With transition-state theory on ωB97M-V//r2SCAN+rVV10, we obtain for tricarbonyl(1,3-cyclohexadiene)ruthenium adsorbed on a full inhibitor layer of acetic acid (bound by AcOH + OH* → C2H3O2* + H2O; 0.7 per nm²) on methylated amorphous SiO2 (a model of SiOCH), with 2.8 Si-CH3 and 1.4 OH per nm² (1.45 nm² cell, gas at 10 Pa) (remark: not checked against measurements; one patch of a glass that a learned potential made; the slab may have a lower form; with estimated vibrations) a log10 of the equilibrium site occupancy (fraction of sites) by the intact molecule at 250 °C, neglecting reactions of -8.9.